Calculated properties

LiYW2O8 (P2/c) by DFT-HSE06 => theoretical direct band gap 5.23 eV, theoretical band gap with SOC 5.11 eV, theoretical Eg^dir (with SOC) 5.22 eV
Sc₂Br₃ (C2/m) by DFT-HSE06 => theoretical direct band gap 1.26 eV, theoretical band gap with SOC 1.09 eV